r2SCAN gives monoclinic Ni$_{8}$BeGe$_{3}$ (space group Pm) an atomic volume of 11.0 A^3/atom.